First-principles data

| compound | symmetry | functional | result |
|---|---|---|---|
| SrSc2O4 | Fd-3m | DFT (r2SCAN) | theoretical minimum direct energy gap 4.47 eV |
| HgCdTe2 | P3m1 | r²SCAN+rVV10 | density of states effective mass for electrons 0.030 m_0; N<sub>C</sub> (300 K) 1.3e+17 per cm³; CB1–CB2 separation 1.28 eV; m<sub>h</sub> 0.72 m_0; hole density-of-states effective mass 1.1 m_0; 300 K effective density of valence-band states N<sub>V</sub> 2.9e+19 per cm³ |